DFT results

HSE06 gives As substituting for Si in Ag2ZnSiO4 (space group Pc) (1 in 4) a substitution energy of 5.26 eV.

r²SCAN+rVV10 gives Cl incorporated on the Te sublattice (Cl_{Te}) (site 2 of 2) in MoTa2Se4Te2 (space group #156) (substituted fraction x = 1/8) a substitution energy of -0.79 eV.

r²SCAN predicts that Zr incorporated on the Sc sublattice (Zr_{Sc}) in TiSc4N4 (space group #87) (substituted fraction x = 1/16) has a substitution energy of 0.35 eV.

HSE06 gives S incorporated on the P sublattice (S_{P}) in La4GePTe2 (space group #10) (substituted fraction x = 1/4) a substitution energy of -0.95 eV.

SOGGA predicts that Na incorporated on the In sublattice (Na_{In}) (7-fold site) in In7Pd3 (space group #229) (substituted fraction x = 1/28) (remark: doubtful: it includes the strain energy of another functional's geometry) has a substitution energy of 0.88 eV.

r²SCAN predicts that Nb incorporated on the Ta sublattice (Nb_{Ta}) in beta-TaLi3O4 (substituted fraction x = 1/4) (remark: doubtful) has a substitution energy of 0.67 eV.

r²SCAN predicts that Mo incorporated on the Ta sublattice (Mo_{Ta}) (site 1 of 4) in Ta4Ti3SiC4 (space group #156) (substituted fraction x = 1/16) has a substitution energy of 0.36 eV.

HSE06 gives Ir substituting for Si (site 1 of 3) in HP2-SiS2 (space group P21/c) (1 in 12) a substitution energy of 3.02 eV.

r²SCAN predicts that Li substituting for Mg (next to 2 Ag, 9 Mg and 3 Rh) in Mg3RhAg (space group C2/c) (1 in 18) has a substitution energy of 0.28 eV.

SevenNet-0+D3(BJ) (machine-learned potential) gives Cl incorporated on the O sublattice (Cl_{O}) (5-fold site) in SnCd2O4 (space group #55) (substituted fraction x = 1/16) a substitution energy of 1.74 eV.

MACE-MPA-0 (machine-learned potential) gives P substituting for S in Ti5As2S (space group Pbam) (1 in 4) a substitution energy of 0.15 eV.

revTPSS gives Ge substituting for Al in InAlO2 (space group R-3m) (1 in 7) (remark: doubtful: it includes the strain energy of another functional's geometry) a substitution energy of 3.81 eV.